Simulation summary

SnZnCs<sub>2</sub> (Cmcm) / r2SCAN / r2SCAN-calculated ε<sub>inf</sub>: 8.50
RuCo<sub>2</sub>Tc (P3m1) / r2SCAN (remark: the magnetic order is undecided) / magnetization M: 0.85 μ_B/atom
PdFe<sub>4</sub>Mn<sub>3</sub> (Fmmm), (001) surface / r2SCAN / surface energy: 2.00 J/m²
Pt<sub>3</sub>CaP<sub>2</sub>F<sub>2</sub> (P6<sub>3</sub>/mmc) / r2SCAN (remark: the magnetic order is undecided) / magnetization M: 0.08 μ_B/atom
Sr<sub>2</sub>SbF (R-3m) / r2SCAN / V/N: 28.8 Å³ per atom
AlMnSi<sub>2</sub> (Cmcm) / r2SCAN / crystal density: 4.47 g/cm^3 / E<sub>compound</sub> − E<sub>competing</sub> phases: 292 meV/atom / cohesion energy: 3.99 eV per atom / DOS(E<sub>F</sub>): 0.16 per eV per atom
IrCaO<sub>3</sub>F (Pca2<sub>1</sub>) / r2SCAN / calculated band gap E<sub>g</sub>: 0.40 eV
ScSn2SbS6 (P1) / r2SCAN / r2SCAN-calculated ε<sub>inf</sub>: 8.75
ZnMg<sub>3</sub>Ca<sub>2</sub>P<sub>4</sub> (P-3m1) / LAK / crystal density: 2.70 g/cm^3 / E<sub>compound</sub> − E<sub>competing</sub> phases: 2 meV/atom
HfYGe<sub>2</sub>N<sub>5</sub> (Cmcm) / r2SCAN / crystal density: 7.76 g/cm^3 / E<sub>compound</sub> − E<sub>competing</sub> phases: 229 meV/atom / cohesion energy: 5.47 eV per atom
V<sub>3</sub>Mg<sub>5</sub>O<sub>8</sub> (Cmcm) / r²SCAN+U / bulk modulus B<sub>0</sub>: 174 GPa
Ga<sub>4</sub>O<sub>5</sub> (P2<sub>1</sub>) / r2SCAN / V/N: 14.1 Å³ per atom
In5W8O20 (P21/c) / r2SCAN (remark: the magnetic order is undecided) / max. atomic moment: 0.09 μ_B / μ_0M_s: 0.02 T / absolute value of the spin polarization at E<sub>F</sub>: 26 %
Mo<sub>2</sub>Cu<sub>2</sub>O<sub>5</sub> (Pmma) / r2SCAN / max. atomic moment: 0.52 μ_B / μ_0M_s: 0.00 T / absolute value of the spin polarization at E<sub>F</sub>: 0.00 % / ferromagnetic stabilization energy relative to the lowest competing magnetic order: -164 meV per magnetic atom
Ti5TaC5 (C2/m) / r2SCAN / magnetization M: 0.00 μ_B/atom
Mo<sub>4</sub>MnCoNiB<sub>7</sub>N<sub>7</sub>SeS<sub>7</sub>Cl<sub>6</sub> (P-3) / r²SCAN+rVV10 / V/N: 16.1 Å³ per atom
BiFe<sub>3</sub>Ta<sub>3</sub>Sb<sub>2</sub> (P3m1) / r2SCAN / crystal density: 12.19 g/cm^3 / E<sub>compound</sub> − E<sub>competing</sub> phases: 109 meV/atom / cohesion energy: 5.06 eV per atom
half-Heusler PtHfGe / HSE06 / calculated band gap E<sub>g</sub>: 1.51 eV
Ta4Nb2O15 (C2/m) / r2SCAN / V/N: 13.9 Å³ per atom
Ni<sub>4</sub>CoFe<sub>3</sub>B<sub>4</sub> (Aem2) / r2SCAN / crystal density: 7.95 g/cm^3 / E<sub>compound</sub> − E<sub>competing</sub> phases: 33 meV/atom / cohesion energy: 5.41 eV per atom / DOS(E<sub>F</sub>): 0.55 per eV per atom
YBO<sub>3</sub> (P2<sub>1</sub>) / HSE06 / calculated min. direct gap: 6.88 eV
TlGaSn7 (P-43m) / r²SCAN+rVV10 / formation energy: 0.10 eV per atom
Sn<sub>2</sub>MnHf (Pnnm) / r2SCAN / formation energy: -0.19 eV per atom
ZnCoBaAs<sub>2</sub> (Imma) / r2SCAN / shear modulus of elasticity: 27 GPa / Young's modulus: 70 GPa